Computed values

We ran r2SCAN+rVV10 on the reaction MoO2Cl2 → MoO2Cl* + Cl* (dissociative adsorption) on bare Si(100), with buckled dimers (p(2×2)) (slab model with a 1.18 nm² lateral cell) (remark: a more strongly bound state lies off this path; an electron probably moves on adsorption; the surface has already gained unpaired spins) and found that its zero-point correction to the adsorption energy before reaction is 0.03 eV.
When the reaction O-Zr(C5H5)(NMe2)2* + NH3 → O-Zr(C5H5)(NH2)(NMe2)* + HNMe2 (co-reactant's ligand exchange; following O-H* + ZrCp(NMe2)3 → O-Zr(C5H5)(NMe2)2* + HNMe2; the grafted Zr is bonded to one O of the surface) on α-cristobalite SiO2(101) with 4.9 single silanols per nm² (1.63 nm² cell) is calculated with r2SCAN+rVV10, the zero-point correction to the adsorption energy before reaction is 0.09 eV.